Relaxed structures from a DFT study of Ga on Si's site near the interface of SiO2 on Si3N4

They can include metastable forms and reference structures, such as a clean host or a free molecule. Learned potentials proposed many of the starting structures, and made any amorphous part.

A periodic cell (GaH22N162O150Si193, net moment 1 μB), relaxed in HSE06:
528
Lattice="11.3 11.3 0 -11.3 11.3 0 0.0291 0.0511 25.4063" pbc="T T T"
O 8.433 8.88 0.025
O -5.012 10.156 0.131
Si -4.455 8.635 0.233
O 6.29 10.148 0.155
O -2.26 5.882 0.346
N 1.726 6.526 0.348
Si 6.89 8.641 0.269
Si -8.086 9.739 0.305
Si 3.222 9.753 0.315
O -0.816 10.604 0.33
O 10.524 10.601 0.333
N -0.613 7.907 0.423
O -2.292 17.213 0.364
N 1.799 17.775 0.354
N -0.573 19.174 0.446
Si -1.659 2.252 0.698
Si -1.668 13.566 0.703
O 4.979 5.933 0.769
N -7.101 8.376 0.803
N 4.167 8.376 0.848
O 4.998 17.227 0.787
N 1.673 9.309 0.891
N 1.683 20.567 0.885
Si 1.146 2.003 1.044
O -0.214 2.954 0.955
O -0.217 14.259 0.956
N -7.526 11.152 1.089
N 3.784 11.163 1.101
Si 1.152 13.336 1.068
Si -5.193 16.111 1.08
Si 6.13 16.106 1.078
Si 3.486 3.818 1.214
N -2.993 3.099 1.29
Si -5.795 10.925 1.282
Si 5.514 10.925 1.3
N -2.999 14.408 1.297
Si 3.482 15.14 1.334
Si -1.294 6.64 1.393
Si -1.29 17.923 1.414
O 2.541 2.554 1.635
N -5.035 12.35 1.622
N 6.274 12.351 1.632
O 2.557 13.851 1.685
N -6.219 14.831 1.737
N 5.093 14.825 1.73
N -4.672 7.974 1.823
N 6.621 7.979 1.847
N -2.04 12.186 1.838
N 9.268 12.175 1.841
Si -0.686 11.146 1.891
Si 10.629 11.133 1.893
N -0.052 5.566 1.976
Si 1.573 6.184 2.012
N -0.094 16.817 2.01
Si 1.526 17.441 1.976
Si -3.531 12.913 2.081
Si 7.783 12.907 2.082
N 0.679 0.888 2.23
N 0.677 12.192 2.22
N 2.741 4.974 2.271
N 2.717 16.271 2.345
N -4.179 5.293 2.417
Si -6.267 8.426 2.369
Si 5.034 8.438 2.396
N -4.198 16.596 2.426
Si 1.307 9.229 2.592
Si 1.307 20.499 2.579
Si -5.789 13.476 2.718
Si 5.528 13.474 2.731
Si -3.252 3.907 2.792
N -6.095 10.063 2.796
N 5.208 10.077 2.818
Si -3.273 15.208 2.803
Si -3.904 6.931 2.943
N -2.144 7.109 2.885
N -0.319 9.787 2.857
Si -7.545 11.027 2.882
Si 3.762 11.044 2.895
N -2.152 18.413 2.901
H -1.026 20.357 2.943
N -0.315 21.075 2.861
H -1.026 9.067 2.953
Si -3.908 18.229 2.958
N 1.498 7.581 3.097
N 1.478 18.849 3.084
Si -0.291 4.62 3.426
N -4.23 13.86 3.414
N 7.087 13.866 3.414
H 3.648 6.883 3.485
N -8.915 10.19 3.515
N 2.389 10.208 3.52
Si -0.322 15.924 3.459
H 3.62 18.202 3.469
N -6.996 12.571 3.625
N 4.313 12.586 3.64
N 0.904 3.435 3.708
N -1.787 3.867 3.714
N -6.891 7.491 3.683
N 4.405 7.509 3.706
N 0.875 14.731 3.745
N -1.813 15.156 3.738
Si 0.716 1.704 3.824
Si 2.421 4.239 3.788
Si 0.71 13.001 3.834
Si 2.379 15.545 3.854
H -1.577 1.848 4.076
H -1.568 13.181 4.103
N -0.833 12.586 4.45
N -0.824 1.306 4.463
Si -1.638 6.714 4.521
Si -1.646 18.019 4.534
N -0.125 6.001 4.61
N -4.47 7.377 4.571
N 6.828 7.385 4.586
N -0.14 17.301 4.646
N 2.431 5.666 4.686
Si 1.359 6.92 4.727
N 2.414 16.972 4.735
Si 1.342 18.222 4.728
N -9.339 12.449 4.905
N 1.962 12.45 4.909
N 3.447 3.528 4.962
N 3.43 14.831 5
N -2.852 5.554 5.1
Si -9.406 10.723 5.099
Si 1.897 10.727 5.11
Si -7.772 13.165 5.096
Si 3.527 13.17 5.111
N -2.865 16.857 5.114
Si -6.054 7.207 5.152
Si 5.249 7.212 5.168
H -3.882 13.762 5.198
H 7.423 13.776 5.195
Si -2.25 4.021 5.441
Si -2.272 15.322 5.456
N 0.328 10.415 5.673
N 0.328 21.716 5.674
N -2.028 7.776 5.833
Si -1.016 11.61 5.78
Si 10.288 11.613 5.782
N -2.034 19.078 5.848
Si 3.309 4.985 5.932
Si -3.508 6.845 5.91
Si -3.513 18.15 5.925
N 4.865 5.668 6.016
N -3.236 14.009 5.957
N 8.072 14.021 5.952
Si 3.31 16.294 5.962
N 4.872 16.966 6.013
N 1.87 7.685 6.211
N -8.228 10.143 6.238
N 3.071 10.139 6.245
N 1.859 18.998 6.215
N -2.377 10.679 6.269
N 8.924 10.683 6.27
H -0.419 4.982 6.357
H -5.749 10.671 6.421
H 5.553 10.669 6.421
H -0.456 16.304 6.366
N -6.234 8.273 6.547
N -1.109 4.299 6.641
N 5.068 8.278 6.56
N -7.123 12.837 6.677
N 4.18 12.833 6.685
N -1.127 15.602 6.652
Si -7.942 8.524 6.794
Si 3.361 8.52 6.801
Si -2.004 9.081 6.884
Si -2.004 20.385 6.891
Si -7.021 11.134 6.967
Si 4.282 11.13 6.971
N -0.568 0.848 7.322
N 2.282 5.159 7.347
N -0.57 12.149 7.318
N -4.292 6.552 7.384
Si 0.352 10.638 7.38
N 2.288 16.471 7.374
Si -5.51 16.57 7.428
Si 5.798 16.57 7.423
N -4.3 17.853 7.396
Si 0.355 21.936 7.38
Si -3.829 13.787 7.547
Si 7.476 13.79 7.542
N -5.234 14.842 7.645
N 6.069 14.842 7.643
Si 1.841 6.781 7.738
N -3.603 9.156 7.726
N 7.695 9.162 7.733
Si -3.318 10.892 7.742
Si 7.981 10.896 7.743
Si 1.836 18.093 7.743
Si -4.97 8.131 7.841
Si 6.33 8.134 7.852
N -0.54 9.279 7.943
N -4.502 12.167 7.911
N 6.799 12.171 7.911
N -0.541 20.582 7.949
N -9.666 11.505 8.139
N 1.631 11.507 8.139
Si -6.619 13.845 8.082
Si 4.682 13.847 8.086
Si -1.038 3.791 8.235
Si -1.044 15.093 8.242
N 0.594 3.153 8.267
N 3.173 7.682 8.325
N 0.591 14.456 8.268
N 3.173 18.991 8.323
Si 0.538 1.491 8.411
Si 0.534 12.793 8.41
N -2.366 2.714 8.498
N -2.37 14.013 8.502
Si 1.966 4.061 8.618
Si 1.962 15.363 8.629
N -7.085 10.844 8.694
N 4.216 10.843 8.697
N 4.906 5.538 8.847
N 4.914 16.842 8.842
N 0.591 6.946 8.93
N -8.028 14.386 8.877
N 3.271 14.388 8.879
N 0.59 18.25 8.94
N -2.422 11.158 9.181
N 8.879 11.161 9.181
Si -5.635 11.668 9.229
Si 5.666 11.67 9.231
Si 0.244 8.598 9.291
Si 0.241 19.902 9.298
Si 4.306 7.011 9.441
Si -8.705 10.967 9.43
Si 2.593 10.969 9.428
Si 4.307 18.314 9.435
N -5.673 8.143 9.455
N 5.624 8.143 9.462
N -1.072 4.858 9.576
Si -1.89 12.755 9.575
Si 9.413 12.756 9.574
N -1.074 16.158 9.585
H -6.02 16.277 9.603
H 5.285 16.283 9.6
N -6.203 13.156 9.702
N 5.097 13.157 9.704
N 1.693 9.545 9.856
N 1.692 20.847 9.861
N -0.208 1.265 9.967
N -0.211 12.564 9.966
H -1.916 4.822 10.127
N 1.72 4.836 10.148
H -1.923 16.136 10.129
Si 0.254 5.739 10.193
N 1.713 16.13 10.161
Si 0.252 17.039 10.2
N -4.83 10.646 10.289
N 6.471 10.647 10.29
Si -7.733 13.593 10.41
Si 3.565 13.594 10.411
Si -3.246 11.177 10.671
Si 8.055 11.179 10.671
N -8.89 12.292 10.662
N 2.408 12.292 10.661
Si -5.423 9.135 10.835
Si 5.876 9.136 10.839
N -0.391 8.674 10.882
N -0.392 19.978 10.89
N 3.874 6.487 11.032
H -2.497 7.034 11.034
N -2.857 12.873 10.971
N 8.446 12.875 10.97
N 3.87 17.789 11.026
H -2.495 18.333 11.031
Si 2.934 5.018 11.342
Si 2.932 16.32 11.345
Si 0.654 0.856 11.368
Si 0.651 12.156 11.367
Si 1.177 9.206 11.455
Si 1.177 20.509 11.46
N -7.632 14.77 11.708
N 3.667 14.772 11.707
N -0.126 6.248 11.829
Si -1.323 7.532 11.762
N -0.126 17.55 11.836
Si -1.324 18.833 11.765
O -4.24 8.743 11.912
O 7.059 8.74 11.914
N -6.818 9.164 11.904
N 4.481 9.163 11.907
N -2.59 10.757 12.226
N 8.71 10.757 12.226
Si -7.529 7.632 12.31
Si 3.771 7.631 12.314
N -10.347 10.673 12.268
N 0.951 10.671 12.264
N 2.043 8.011 12.389
N 2.045 19.314 12.393
Si -2.216 12.47 12.483
Si 9.087 12.47 12.483
N -0.508 1.59 12.591
N -0.511 12.89 12.591
O 2.236 5.413 12.768
O 2.241 16.718 12.774
Si 1.158 6.612 12.924
O 5.598 16.033 12.938
Si 1.16 17.916 12.929
Si -3.854 9.934 12.994
Si 7.448 9.932 12.994
N -5.204 11.057 13.023
N 6.096 11.055 13.023
O -5.706 16.028 12.957
N -1.687 8.158 13.314
Si -6.677 10.233 13.305
Si 4.62 10.235 13.304
Si -6.786 14.824 13.261
Si 4.522 14.827 13.253
N -1.699 19.453 13.315
H -1.115 8.969 13.519
O -8.025 11.112 13.504
O 3.271 11.114 13.502
H -1.126 20.263 13.525
O -5.902 13.529 13.591
O 5.406 13.533 13.581
N -6.641 7.05 13.747
O -3.263 12.943 13.657
O 8.039 12.942 13.655
N 4.652 7.05 13.757
Si -9.586 10.744 13.787
Si 1.71 10.742 13.784
Si -5.29 5.959 13.911
O -3.844 6.749 13.883
Si -4.79 12.441 13.946
Si 6.512 12.441 13.942
Si -5.305 17.252 13.936
O -3.854 18.035 13.913
Si 0.114 1.877 14.135
Si 0.113 13.178 14.134
O 1.155 3.099 14.226
O 1.165 14.392 14.213
O 0.844 6.882 14.502
Si -2.887 7.936 14.514
O 0.842 18.188 14.506
Si -2.894 19.231 14.521
O 3.579 3.718 14.617
N -3.725 9.438 14.643
N 7.571 9.435 14.642
O -10.349 11.876 14.609
O 0.942 11.87 14.608
O 3.59 15.017 14.611
O 1.517 9.425 14.666
O 1.518 20.729 14.672
N -6.443 9.543 14.889
N 4.852 9.545 14.887
O -1.062 2.113 15.193
Si -6.777 7.917 15.237
Si 4.517 7.921 15.244
O -1.057 13.43 15.196
O -5.096 5.162 15.319
Si 2.228 3.292 15.439
Si 1.531 8.022 15.448
Si 2.236 14.59 15.427
O -5.138 16.458 15.352
O -4.898 11.827 15.458
O 6.399 11.829 15.454
Si 1.535 19.326 15.453
Si -5.01 10.19 15.625
Si 6.287 10.191 15.617
O 3.049 7.636 15.83
O 3.054 18.932 15.822
O -2.192 7.753 15.958
O -2.184 19.058 15.959
O -5.666 7.396 16.325
O 5.628 7.404 16.334
O -8.895 13.179 16.268
O 2.399 13.176 16.259
O 1.53 4.373 16.479
O 1.546 15.682 16.46
Si -4.969 5.967 16.71
Si -4.979 17.275 16.734
Si -1.069 1.971 16.794
O -0.8 5.797 16.84
Si -1.064 13.286 16.798
O -0.794 17.092 16.83
O 0.815 8.24 16.869
O 0.826 19.543 16.878
Si -2.005 6.79 17.24
O -5.15 9.973 17.238
O 6.146 9.964 17.225
O 8.741 12.836 17.164
O -2.565 12.897 17.173
Si -1.999 18.085 17.233
O 0.078 0.957 17.282
O -3.481 6.101 17.34
O 0.068 12.246 17.274
O -3.475 17.397 17.325
Si 0.199 4.662 17.409
Si -9.617 12.195 17.393
Si 1.675 12.188 17.382
Si 0.223 15.971 17.398
O -0.732 3.361 17.502
O -9.34 10.574 17.501
O 1.959 10.566 17.495
O -0.691 14.661 17.515
O 5.469 16.417 17.736
O -5.822 16.466 17.809
Si 1.209 9.238 18.097
Si 1.212 20.547 18.105
O -6.636 14.104 18.376
O 4.671 14.089 18.382
Si 7.961 13.071 18.547
Si -5.464 10.779 18.617
Si 5.819 10.759 18.604
Si -3.342 13.114 18.561
O 7.267 14.535 18.591
O -4.052 14.568 18.641
O -1.647 7.513 18.661
O -0.214 9.692 18.727
O -4.462 12.007 18.701
O 6.82 11.988 18.701
O 2.252 12.861 18.74
Si 5.796 15.202 18.733
O -1.642 18.798 18.656
O -0.215 20.981 18.742
O -6.916 11.475 18.771
O 4.368 11.457 18.754
O -9.042 12.864 18.754
Si -5.532 15.22 18.779
O 0.552 5.072 18.916
O 0.59 16.391 18.899
Si 3.818 12.935 19.134
Si -7.476 12.951 19.148
O 2.063 8.361 19.192
O 2.091 19.693 19.194
Si -1.324 8.845 19.548
Si -1.335 20.13 19.549
O -2.264 12.817 19.716
O 9.031 12.762 19.706
O 8.54 9.549 19.768
O -2.739 9.575 19.781
O -5.261 9.844 19.931
O 6.011 9.807 19.905
O -5.655 15.875 20.243
O 5.733 15.923 20.169
O 3.835 17.87 20.226
O 3.794 6.542 20.276
Si 0.706 4.931 20.517
Si 2.458 7.451 20.497
Si 0.735 16.267 20.5
Si 2.499 18.771 20.483
O 1.829 3.789 20.712
O -7.37 13.427 20.687
O 3.913 13.398 20.677
O 1.838 15.108 20.728
Si 7.338 9.807 20.839
O 1.273 6.409 20.95
Si -3.93 9.84 20.86
O 1.311 17.736 20.924
O -0.686 8.763 21.053
Si 4.838 16.907 21.082
O -0.721 20.031 21.06
Si 4.776 5.583 21.159
Si -2.34 12.299 21.244
Si 8.912 12.261 21.241
O -0.667 4.47 21.297
O -0.648 15.842 21.289
Si 3.08 3.201 21.545
O -3.632 11.321 21.5
O 7.612 11.29 21.479
Si 3.13 14.536 21.511
O 10.177 11.331 21.616
O -1.059 11.381 21.588
O 2.821 8.47 21.713
O 2.857 19.764 21.722
O -5.499 6.517 21.98
O 5.765 6.484 22.038
O -4.032 8.699 22.007
O 7.229 8.672 21.987
O -2.344 13.71 22.043
O 8.854 13.687 22.013
O 3.994 15.833 21.96
O 3.895 4.531 22.055
Si -0.462 9.985 22.128
Si -0.496 21.244 22.144
O 1.111 10.302 22.374
O 1.082 21.557 22.369
Si -1.298 3.465 22.452
Si -1.263 14.854 22.463
O -8.74 13.642 22.78
O 2.655 13.76 22.82
O -0.131 2.459 22.928
Si -4.484 7.389 22.873
Si 6.795 7.385 22.894
Si -9.136 9.215 22.965
Si 2.177 9.236 22.966
O -0.02 13.985 23.001
O -3.204 6.471 23.282
O -3.214 17.779 23.278
O -1.194 9.507 23.486
O -1.188 20.747 23.514
Si 1.276 2.771 23.648
O -1.987 4.276 23.685
O 1.191 4.396 23.742
Si 1.401 14.241 23.684
O -1.972 15.631 23.697
O 1.227 8.21 23.797
O 1.448 15.918 23.757
O 1.268 19.449 23.802
O 3.68 6.791 23.984
O 3.669 17.843 24.008
O -8.101 9.838 24.06
O 3.203 9.856 24.073
Ga 2.541 5.421 24.319
Si -2.956 5.336 24.426
N -5.194 7.783 24.384
N 6.152 7.802 24.426
Si -2.972 16.664 24.442
Si 2.536 16.803 24.588
H -1.754 13.13 24.738
H 9.545 13.104 24.741
O 1.396 1.733 24.898
O 1.494 13.192 24.916
O -4.372 4.765 25.023
O -4.378 16.069 25.029
O 3.472 4.072 25.061
Si -6.6 7.166 25.129
Si 4.713 7.207 25.138
Si -1.378 9.308 25.07
Si -1.326 20.581 25.109
O 3.351 15.539 25.193
O -2.884 8.899 25.335
Si 1.026 8.089 25.38
Si 1.079 19.292 25.393
